DFT results

crystal & space group & method & remark & mixing energy relative to ZnO and ZnS in the Fm-3m structure [meV/atom] \\
\hline
OSZn$_{2}$ & P4/mmm & PET-OMAD-S (machine-learned potential) & doubtful: the cell and its end members may not have kept one structure & 225.5 \\